Calculated properties

Formula & System & Method & Remark & Result \\
\hline
N-doped 2H-MoTe$_{2}$ (P63/mmc) with 1.56% of Te sites substituted (4.1×10²⁰ cm⁻³) & bulk layered crystal, periodic array of neutral dopants, at the undoped r2SCAN+rVV10 lattice, no spin-orbit coupling & TASK on r2SCAN+rVV10 geometries & not checked against measurements; its carriers are neither clearly free nor bound; the valence band edge is ill-defined & calculated mean energy of the minority-spin impurity band in the gap (above the valence band edge) 0.33 eV; calculated bottom of the minority-spin impurity band in the gap (above the valence band edge) 0.31 eV; calculated top of the minority-spin impurity band in the gap (above the valence band edge) 0.34 eV; filling of the minority-spin impurity band in the gap 3 %; share on N of the minority-spin impurity band in the gap 8 %; share on N's neighbors of the minority-spin impurity band in the gap 13 % \\
bulk GaP (F-43m) in which O substitutes for 6.25% of the P (N_O = 1.5×10²¹ cm⁻³) & periodic array of neutral dopants, at the undoped r2SCAN lattice, no spin-orbit coupling & TASK on r2SCAN geometries & not checked against measurements & calculated mean energy of the minority-spin impurity band in the gap (above the valence band edge) 1.99 eV; calculated bottom of the minority-spin impurity band in the gap (above the valence band edge) 1.48 eV; calculated top of the minority-spin impurity band in the gap (above the valence band edge) 2.17 eV; filling of the minority-spin impurity band in the gap 9 %; share on O of the minority-spin impurity band in the gap 8 %; share on O's neighbors of the minority-spin impurity band in the gap 38 % \\
AlP (F-43m) at a substitutional C doping level of 3.8×10²⁰ cm⁻³ (Al-site dopant fraction x = 1.56%) & periodic array of neutral dopants, at the undoped r2SCAN lattice, no spin-orbit coupling & r2SCAN & not checked against measurements & calculated mean energy of the minority-spin impurity band in the gap (above the valence band edge) 1.75 eV; calculated bottom of the minority-spin impurity band in the gap (above the valence band edge) 1.50 eV; calculated top of the minority-spin impurity band in the gap (above the valence band edge) 1.83 eV; filling of the minority-spin impurity band in the gap 10 %; share on C of the minority-spin impurity band in the gap 22 %; share on C's neighbors of the minority-spin impurity band in the gap 37 % \\
hexagonal SiC (4H, P6₃mc) with 1.3×10²¹ Tl atoms/cm³ occupying 2.78% of the Si positions & periodic array of neutral dopants, site beside 4 C (hexagonal), at the undoped r2SCAN lattice, site symmetry 3m, no spin-orbit coupling & r2SCAN & not checked against measurements; another form is close in energy, and other methods may prefer it; the valence band edge is ill-defined & calculated mean energy of the minority-spin impurity band in the gap (above the valence band edge) 0.37 eV; calculated bottom of the minority-spin impurity band in the gap (above the valence band edge) 0.10 eV; calculated top of the minority-spin impurity band in the gap (above the valence band edge) 0.56 eV; filling of the minority-spin impurity band in the gap 19 %; share on Tl of the minority-spin impurity band in the gap 16 %; share on Tl's neighbors of the minority-spin impurity band in the gap 36 % \\
β-Ga$_{2}$O$_{3}$:Te (C2/m) with [Te] = 1.6×10²¹ cm⁻³ (4.17% of the Ga sites) & periodic array of neutral dopants, site beside 6 O, at the undoped r2SCAN lattice, site symmetry m, no spin-orbit coupling & r2SCAN & not checked against measurements; another form is close in energy, and other methods may prefer it & calculated mean energy of the minority-spin impurity band in the gap (above the valence band edge) 1.27 eV; calculated bottom of the minority-spin impurity band in the gap (above the valence band edge) 0.99 eV; calculated top of the minority-spin impurity band in the gap (above the valence band edge) 1.35 eV; filling of the minority-spin impurity band in the gap 100 %; share on Te of the minority-spin impurity band in the gap 25 %; share on Te's neighbors of the minority-spin impurity band in the gap 61 % \\